Simulation summary

compound	symmetry	method	result
Zr₂NCl₂	No. 164	r2SCAN+rVV10	D_calc 4.97 g/cm3; E_hull (compound itself excluded from the hull) -3 meV per atom; cohesive energy of the solid 5.89 eV atom⁻¹; N(EF) 0.23 per eV per atom
SnGd₂O₂Cl₄	No. 99	r2SCAN+rVV10	D_calc 5.08 g/cm3; E_hull (compound itself excluded from the hull) 113 meV per atom; cohesive energy of the solid 5.16 eV atom⁻¹